First-principles data

Within GGA-PBEsol, TiNb2B4 (space group #71) is found to have a shear modulus of elasticity of 228 GPa and an E of 535 GPa.